Within PET-OMat-S (machine-learned potential), CaIrSn (P4/nmm) is found to have a B_0 of 65 GPa.
SrCd5Se6 (C2/m, #12) was studied in PET-OMat-S+D3(BJ) (machine-learned potential), where its B_0 equals 60 GPa.
Within HSE06 hybrid DFT, Sr3Ga4 (Immm, #71) is found to have a B_0 of 34 GPa.
Within DFT (PBEsol), RbK2NaBr4 (P2/m) is found to have a B_0 of 16 GPa.
RhRuAl2 (Fm-3m, #225) was studied in PET-OMAD-S (machine-learned potential), where its B_0 equals 197 GPa.
Ti2CuB2 (Cmmm, #65) was studied in PET-OMAD-S (machine-learned potential), where its B_0 equals 177 GPa.
Within BLYP, RhIr7 (Fm-3m) is found to have a B_0 of 283 GPa.
Within PET-OMat-S+D3(BJ) (machine-learned potential), Hg5S2Se2Te (R3m) is found to have a B_0 of 47 GPa.
Within DFT (PBEsol), Cs2POF5 (I4mm, #107) is found to have a B_0 of 19 GPa.
Within DFT (PBEsol), InAl2BAs4 (R3m, #160) is found to have a B_0 of 73 GPa.
ZrTaSnS6 (P3m1, #156) was studied in HSE06+D3(BJ), where its B_0 equals 49 GPa.
ordered Fe2Ga2Si0.5Ge0.5 (C2/m, #12) was studied in SevenNet-0 (machine-learned potential) (remark: not the ground state), where its B_0 equals 97 GPa.
Within PET-OMat-S (machine-learned potential), Pd2AuIn (P4/mmm) is found to have a B_0 of 136 GPa.
Within PET-MAD-S 1.6 (machine-learned potential), CaAuAgSiGe (C2221, #20) is found to have a B_0 of 84 GPa.
ordered In0.5Al0.5P0.5Sb0.5 (P21/m, #11) was studied in HSE06 hybrid DFT, where its B_0 equals 62 GPa.
GaAl3P3N (Pmm2) was studied in PET-OMAD-S (machine-learned potential), where its B_0 equals 99 GPa.
ScNb2Si2 (P4/mbm, #127) was studied in PET-MAD-S 1.6 (machine-learned potential), where its B_0 equals 144 GPa.
Within PET-OMat-S (machine-learned potential), Fe2O5 (C2/m) (remark: not the ground state) is found to have a B_0 of 66 GPa.
CrNi3Zn2 (P4/mmm) was studied in PET-OMat-S (machine-learned potential), where its B_0 equals 165 GPa.
Within GFN1-xTB (tight binding), Pd7Cu (Fm-3m, #225) is found to have a B_0 of 138 GPa.
Sn3Se2Te (C2/c) was studied in DFT (PBEsol), where its B_0 equals 52 GPa.
Within DFT (PBEsol), Sn4C5 (I4/m, #87) is found to have a B_0 of 114 GPa.
InGaAl2P3Sb (Cm) was studied in PET-OMat-S (machine-learned potential), where its B_0 equals 64 GPa.
Within DFT (PBEsol), Mg2SnGeP4 (I-4) is found to have a B_0 of 65 GPa.